Computed values

## (0001) surface of fluorinated α-Al<sub>2</sub>O<sub>3</sub>, 10.2 F atoms/nm², ligand transfer F* + BCl3 → Cl* + BFCl2, which hands Cl to a top Al atom (originally bonded to 2 O and 2 F; already with 1 Cl in place of as many F), 1.37 nm² cell
r²SCAN+rVV10 results
remark: the starting surface has a lower form
r(Cl–Al) for the newly formed bond, product: 2.23 Å